We ran DFT (r2SCAN) on Hf<sub>5</sub>Fe<sub>4</sub>Ge in P4/mmm and found that its density of states within about 0.2 eV of the Fermi energy is 0.382 states/eV per atom.

We ran rev-vdW-DF2 on CuSe<sub>2</sub>Br<sub>6</sub> in P-1 (under 1 GPa) and found that its density of states within about 0.2 eV of the Fermi energy is 0.383 states/eV per atom.

When Ca<sub>3</sub>Cd<sub>2</sub>Ge<sub>4</sub> in C2/m (same cell size and shape as Ca<sub>3</sub>In<sub>2</sub>Ge<sub>4</sub>) is calculated with WC, the density of states within about 0.2 eV of the Fermi energy is 0.345 states/eV per atom.

When Pd<sub>5</sub>CuCd<sub>4</sub> in P4/mmm is calculated with DFT (r2SCAN), the density of states within about 0.2 eV of the Fermi energy is 0.257 states/eV per atom.